{"formula": "Ti2Ga3", "sg": "P4/m", "xc": "r²SCAN", "formation energy from the elements [eV atom⁻¹]": -0.5}
{"formula": "wurtzite-derived orthorhombic zinc tin nitride", "sg": "Pna21", "xc": "r2SCANh", "formation energy from the elements [eV atom⁻¹]": -0.1}
{"formula": "Pt3Zr(SO4)4", "sg": "P1", "xc": "r²SCAN", "formation energy from the elements [eV atom⁻¹]": -1.2}
{"formula": "ScGeSi", "sg": "Cmcm", "xc": "r2SCAN+rVV10", "formation energy from the elements [eV atom⁻¹]": -0.6}
{"formula": "alpha-Bi2O2(SeO3)", "observed": "formation enthalpy -959.49 kJ/mol (298.15 K, solution reaction calorimetry)", "xc": "r²SCAN", "formation energy from the elements [eV atom⁻¹]": -1.2}
{"formula": "Fe47AlGe16", "sg": "I4/mmm", "xc": "r²SCAN", "formation energy from the elements [eV atom⁻¹]": -0.1}
{"formula": "La2Ni4GaGe3", "sg": "P-4m2", "xc": "r²SCAN", "formation energy from the elements [eV atom⁻¹]": -0.7}
{"formula": "InAlSe3", "sg": "P61", "xc": "r2SCAN+rVV10", "formation energy from the elements [eV atom⁻¹]": -0.8}
{"formula": "ScInTe3", "sg": "Cmc21", "xc": "rev-vdW-DF2", "formation energy from the elements [eV atom⁻¹]": -0.7}
{"formula": "HgGa4Sb4Te", "sg": "R3m", "xc": "HSE06", "formation energy from the elements [eV atom⁻¹]": -0.3}
{"formula": "antimony arsenide", "sg": "R3m", "xc": "r2SCAN+D4", "formation energy from the elements [eV atom⁻¹]": 0.0}
{"formula": "LiPt3B", "sg": "P-62m", "xc": "r²SCAN", "formation energy from the elements [eV atom⁻¹]": -0.6}